Calculated properties

## Ge0.75Si0.25/Si heterojunction, (001) orientation, at the in-plane lattice constant of Ge0.75Si0.25
HSE06+SOC results
electron barrier from the first layer into the second: -0.693 eV
hole barrier from the first layer into the second: 0.395 eV
calculated first layer's gap: 0.925 eV
calculated second layer's gap: 0.627 eV